With WC, we obtain for SnSiGe2 (R3m, no. 160) a theoretical energy of the lowest unoccupied state relative to the highest occupied state of 0.000 eV.
Calculations on neutral interstitial F in Mo2W2Se7Te (Cm, no. 8) (24-atom simulation cell, with respect to the elemental phases) with r2SCAN (remark: doubtful: it includes the strain energy of another functional's geometry) yield an E_form of -0.36 eV.
Calculations on an Ag-on-Pb substitution in β-lead monoxide (1/16 substitution) with LDA (remark: doubtful: it includes the strain energy of another functional's geometry) yield a substitution energy of 3.06 eV.
With SevenNet-l3i5+D3(BJ) (machine-learned potential), we obtain for a sheet of Zn2PBr (P3m1) (1 layer) an energy of cleavage of 0.28 J m-2.
Calculations on a B-on-C substitution (site 2 of 3) in NbTa4C5 (R-3m, no. 166) (B doping level: 20%) with rSCAN yield a density of states within about 0.4 eV of the Fermi energy of 0.305 states/eV per atom.
With HSE06, we obtain for La2Ti2O7 (lanthanum dititanate) (Cmc21, no. 36) a theoretical largest gap near EF of 4.399 eV and a theoretical energy of the lowest unoccupied state relative to the highest occupied state of 4.399 eV. Experimentally, La2Ti2O7 (P21) has an optical gap of 4.0 eV.
Calculations on Al2GaP2As(11-20) surface (P3m1, no. 156) (5.9-Å-thick slab) with PBEsol yield a surface energy γ of 0.93 J m-2.
Calculations on BaGe3(10-11) surface (P63/mmc, no. 194) (3.8-Å-thick slab) with PBEsol yield an E_vac − E_VBM of 3.70 eV.
With PBEsol, we obtain for orthorhombic platinum monogermanide(010) surface (5.5-Å-thick slab) a surface energy γ of 1.39 J m-2.
Calculations on a neutral vacant In site (site 2 of 2) in GaAlInN3 (Pmm2, no. 25) (24-atom simulation cell, with respect to the elemental phases) with WC (remark: doubtful: it includes the strain energy of another functional's geometry) yield an E_form of 6.00 eV.
With PET-OMat-S (machine-learned potential), we obtain for a neutral H interstitial in CuPt-ordered InAlP2 (R3m) (28-atom cell, from the pure elements) an E_form of 1.14 eV.
Calculations on C49 titanium disilicide(001) surface (3.6-Å-thick slab) with LDA yield a work function of 4.53 eV. Experimentally, TiSi2 (Fddd) has a work function of 4 eV.
Calculations on Hg substituting for In (site 2 of 2) in In2AlP3 (P3m1) (12.5% Hg) with PBE0 (remark: doubtful) yield a theoretical largest gap near EF of 1.604 eV, a total spin magnetic moment of the cell of 0.000 μ_B and a largest atomic spin magnetic moment of 0.000 μ_B.
With PBE, we obtain for a Zn-on-Ni substitution in Ni2La2Mg (P4/mbm, no. 127) (Zn doping level: 12.5%) a density of states within about 0.4 eV of the Fermi energy of 0.797 states/eV per atom.
With SCAN, we obtain for a (010) film of TaNb (about 14 Å thick ({110} on the underlying cubic axes), with Hf for the outermost Nb) a work function of 4.64 eV.
With PBE, we obtain for SnPbSTe(11-20) surface (R3m, no. 160) (6.6-Å-thick slab) a theoretical Eg^dir of 0.710 eV.